crystal; space group; case; experiment; theory; remark; result
tetragonal GeO₂; -; Bi atom occupying a Ge lattice site, 1 in 8; undoped GeO2 (rutile, P42/mnm): band gap = 4.6 eV; GGA-PBE; -; "calculated width of the largest electronic gap close to EF 0.234 eV; calculated HOMO-LUMO energy gap ΔEHL 0.000 eV"
Cd₃ZnTeSe₃; Amm2; -; -; r²SCAN; -; me* 0.10 mₑ
Ta2NbC3; Fmmm; -; -; GGA-PBE; -; volume 11 A^3/atom
TiMoN2; P3m1; In substituting for Mo (site 2 of 2), 1 in 8; -; LAK; doubtful: it includes the strain energy of another functional's geometry; substitution energy 3.0 eV
B3 AlAs; -; (110) facet, 16.1 Å film; bulk AlAs (F-43m): band gap = 2.16 eV (approximate); HSE06@PBE; -; calculated band gap 1.7 eV
FeSi-type MnSi; -; (001) facet, 6.8 Å film; -; GGA-PBE; -; workfunction 4.3 eV
Bi₃SbSeTe₅; Cm; 2D slab, 2 layers; -; r²SCAN+rVV10; doubtful; harmonic mean of the directional hole effective masses 2.037 mₑ
Rh₂SbSe₈; P-1; -; -; GGA-PBEsol; -; volume 21 A^3/atom
ZnCdTe₂; P-4m2; -; -; PET-OMAD-S (machine-learned potential); -; ΔH_mix relative to ZnTe (F-43m) and CdTe (F-43m) 10.52 meV atom⁻¹
Hf₃ZrSe₈; P2/m; -; -; HSE; -; "calculated width of the largest electronic gap close to EF 0.796 eV; calculated HOMO-LUMO energy gap ΔEHL 0.796 eV"
K₄NaCl₅; R-3m; (11-20) facet, 6.6 Å film; -; GGA-PBE; -; electron affinity (EA) 1.6 eV
SrCu₂Ge₂; I4/mmm; (100) facet, 4.2 Å film; -; GGA-PBEsol; -; workfunction 3.6 eV
Ta₄AsP₃; Cm; -; -; GGA-PBE; -; formation energy per atom -0.8 eV atom⁻¹
AgP₂; P2₁/c; (001) facet, 14.2 Å film; -; GGA-PBEsol; -; calculated Eg^dir 0.338 eV
wurtzite MgTe; P63mc; neutral Mg vacancy, 36-atom cell; -; GGA-PBEsol; -; "cell spin magnetic moment 2 Bohr magnetons; max. atomic spin moment ms 0.194 Bohr magnetons"
InSbSe₃; R3m; 2D slab, 1 layer; -; HSE; doubtful; electron affinity (EA) 4.4 eV